Computed values

Within r²SCAN, Pb$_{3}$SnCl$_{8}$ [Cm] is found to have a static dielectric constant of 24.0. Sn$_{2}$OFBr [Cmme] (shear strain of +5.4% between the [010] and [001] directions) was studied in r²SCAN, where its static dielectric constant equals 38.9. BiBa$_{4}$As$_{3}$O$_{10}$ [P1] was studied in r²SCAN, where its static dielectric constant equals 18.3. KInSTe [Cc] was studied in PBEsol, where its static dielectric constant equals 10.2. ZnMg$_{4}$O$_{5}$ [Immm] was studied in PBEsol, where its static dielectric constant equals 12.2. Within PBEsol, KH$_{3}$N$_{3}$C$_{3}$O$_{3}$Cl [R3m] (remark: doubtful: it relaxed to a cell whose proportions differ from the given one's by over 8%) is found to have a static dielectric constant of 5.2. MgSrAsH [P3m1] was studied in PBEsol (remark: doubtful: it relaxed to a cell whose proportions differ from the given one's by over 8%), where its static dielectric constant equals 38.6. Hf$_{3}$Ge$_{3}$N$_{8}$ [R$\bar{3}$m] was studied in PBEsol, where its static dielectric constant equals 26.1. TiCaO$_{3}$ [R3c] was studied in r2SCAN+D3(BJ), where its static dielectric constant equals 59.9. Measurements on TiCaO3 (perovskite, Pnma) find a static permittivity of 165 (ceramic, 298 K, 0 to 10 MHz). Within SOGGA11, Al₂BiSbO₈ [Immm] (remark: doubtful) is found to have a static dielectric constant of 12.6. Within r²SCAN, AlAuS$_{2}$ [P6$_{3}$/mmc] is found to have a static dielectric constant of 9.7. Within PBEsol, Ca$_{6}$SSe$_{3}$Te$_{2}$ [C2/m] is found to have a static dielectric constant of 13.1.